Rb4CoAuC4 (P-3m1); DFT-r2SCAN; magnetic moment 0.04 μB/atom
tetragonal Ni2CoSi6 (I4/mmm, #139); PET-OMat-S (machine-learned potential); atomic volume 13.0 A^3/atom
SnCd2SeTe2 (P-3m1), on the lattice of SnGe2SeTe2; DFT-r2SCAN; density of states within about 0.2 eV of the Fermi energy 0.147 states/eV per atom
orthorhombic nickel chromate (Cmcm, #63), +1% uniaxial strain along [100], other dimensions held; DFT-PBEsol; max. atomic spin moment m_s 1.395 μB; E(ε) − E(0) 0.649 meV atom⁻¹; axial stress under uniaxial loading (tensile positive) 2.352 GPa
L11 CuPt, at 3 GPa; DFT-PBEsol; density of states within about 0.2 eV of the Fermi energy 0.413 states/eV per atom; average band velocity magnitude at E_F 7.568 10⁵ m/s; directionally averaged bare plasma frequency 7.153 eV; ab-plane unscreened plasma frequency 8.023 eV; c-axis Drude plasma frequency 4.977 eV; bulk resistivity × MFP, directional mean 7.928 10⁻¹⁶ Ω m²
monoclinic sodium hydroxide (P21/m, #11), +2% biaxial strain in the (001) plane; DFT-PBE; calculated E_g^dir 2.825 eV
cubic nickel diarsenide (Fm-3m, #225), +0.5% uniaxial strain along [110]; DFT-PBEsol (remark: without LO-TO splitting); ω_max(Γ) 178 1/cm
Ni2AuAg (C2/m), no spin; r2SCAN+rVV10; density of states within about 0.4 eV of the Fermi energy 1.115 states/eV per atom